Within r2SCAN meta-GGA, HfHgSe2 (P3m1) is found to have a mass density of 7.505 g/cm³, an average nearest-neighbor distance of 2.899 Å, a lattice parameter along the a axis of 3.741 Å, a unit-cell parameter c of 9.806 Å and a Se-site bond length averaged over the 3 nearest neighbours of 2.665 Å.